At the DFT (r2SCAN) level, the BCC Ta asymmetric tilt GB (Σ3, GB planes (332̄)/(1̄ 1̄ 14), tilt axis [11̄0]) (remark: not checked against measurements) shows a separation energy of 4.90 J/m². At the ωB97M(2)//PBE0-D3(BJ) level, the gas-phase reaction SbCl3(OH2) → SbCl3 + H2O (remark: not checked against measurements; a ligand is only loosely held) shows a bond dissociation enthalpy (BDE) at 298 K of 27.6 kJ/mol. At the DFT (r2SCAN) level, monoclinic HfO₂, space group P21/c, with Y on 6.25% and Ta on 6.25% of cation sites (zero stress, one Hf₂₈Y₂Ta₂O₆₄ special quasirandom structure (SQS)) (remark: not checked against measurements) shows an energy above the polar orthorhombic phase (Pca2_1) of -53.9 meV per formula unit. According to RPBE, TiSi2 [Fddd] (C54 structure, axes b < a < c, in tension along [010], other stresses relaxed) (remark: not checked against measurements) has an engineering strain corresponding to the ideal tensile strength of 20 %. According to transition-state theory on optB88-vdW//r²SCAN+rVV10 (no better than guessing on published processes), the initial uptake of Mo(CO)6 after the inhibitor butylamine (100 Pa; a layer with a one-molecule gap in each cell wherever it stays) on clean Mo(110) vs. amorphous SiO₂ with 4.1 OH/nm² (p_precursor = 10 Pa) (remark: r2SCAN+rVV10 missed its lab check on sticking probabilities; first steps on ideal surfaces, not a film's selectivity; one patch of a glass that a learned potential made; the slab has a lower form; this approach missed its lab check on selectivity) has a lg of the substrate-to-substrate uptake rate ratio, Mo(110) divided by SiO₂, T = 150 °C of -12.7. According to r²SCAN+rVV10, AlHMe2 adsorbed on bare W(110) (coverage 0.88 per nm², intact) (remark: at best metastable, as a reacted form is lower in r2SCAN+rVV10) has a Q_Bader(adsorbate), net of 0.02 e and a change in work function on adsorption (ΔΦ) of -0.36 eV. At the rev-vdW-DF2 level, dissociation of adsorbed cyclo[CCHCHCHCHCH] into cyclo[CCCHCHCHCH]* and H* on Ir(211) (remark: this method missed its lab check) shows a reaction barrier measured from the adsorbed reactant of 0.98 eV. According to transition-state theory on r²SCAN+rVV10, the reaction O-H* + Mo(PhEt)2 → O-Mo(PhEt)(PhEt·H)* (Mo(PhEt)2 = bis(ethylbenzene)molybdenum) on hydroxylated monoclinic ZrO₂(1̄11) with 4.5 bridging OH nm⁻² (surface cell area 1.33 nm², p = 10 Pa) (remark: this method missed its lab check on sticking probabilities; a lower path may exist; the product can fall back, so it assumes a further step that takes 1 s; with estimated vibrations) has a log10 of net reaction events per site per second at 150 °C, disregarding competing reactions of -8.5, a log10 of net reaction events per site per second at 250 °C, disregarding competing reactions of -9.7, a log10 of net reaction events per site per second at 350 °C, disregarding competing reactions of -10.5 and a log10 of net reaction events per site per second at 450 °C, disregarding competing reactions of -11.0. At the r²SCAN+rVV10 level, the reaction Mo(CO)6 → Mo(CO)5* + CO at a full inhibitor layer of CF3COOH (bound by CF3COOH + OH* → C2O2F3* + H2O; 3.6 per nm²), less one molecule per cell, on amorphous Al2O3 with 7.2 OH per nm² (1.11 nm² cell) (remark: not checked against measurements; one patch of a glass that a learned potential made; the slab has a lower form) shows a TS energy relative to separated reactants of 0.65 eV, an activation barrier relative to the adsorbed state of 1.71 eV, a reaction energy to the adsorbed products, relative to the separated reactants of 0.29 eV and a ΔE_rxn (separated reactants → separated products) of 0.46 eV. According to PBE0-D3(BJ)/SMD//B3LYP-D4, the aqueous reaction H2O2 + GeF(OH)2(SiH3) → H2O + GeF(OH)2(OSiH3) (undissociated molecules at 1 mol/L in pure water, no explicit solvent) (remark: checked against only a few measurements) has a ΔrG(25 °C) of -412.2 kJ/mol. At the harmonic transition-state theory on r²SCAN+rVV10//rev-vdW-DF2 level, CH₃C(C)CHC(C)C(ads) → CH₃C(C)CHCC(ads) + C(ads) on Ru(0001) (remark: the same calculation in rev-vdW-DF2 missed its lab check on barriers) shows a log10 kf(200 °C) in s⁻¹ of 3.9, a log10 kf(300 °C) in s⁻¹ of 5.6, a log10 kf(400 °C) in s⁻¹ of 6.8 and a log10 of the reverse rate coefficient in s⁻¹ per surface site at 300 °C, for unit coverages of the reacting species of 1.4. According to hybrid DFT (HSE06), an O atom (bonded to 2 Si at 1.64 Å with an angle of 149°; 2.5 Å from the defect's centre; 2.9 Å into the amorphous SiO2 from the interface) at an O vacancy (charge 0; 0.9 Å into the amorphous SiO2 from the interface) in a stack of SiO₂ on Si₀.₇₅Ge₀.₂₅(110) pseudomorphic to Si (remark: one small model of the interface) has a q_IAO(O) in the ground state of -0.91 e.